Task: estimate the PBEsol result for the band of the umbrella of CH3 bonded to Si (3 modes per cell) at the reacting site after the step SiMe3Cl → SiMe3* + Cl* on ($\bar{1}$11)-oriented monoclinic HfO$_2$ with a bare surface (cell area 1.3 nm²) (remark: not checked against measurements; the product may have lower forms; rough, from few k-points).
Answer: per-cell infrared absorption intensity summed over x and y in the surface plane 100 km/mol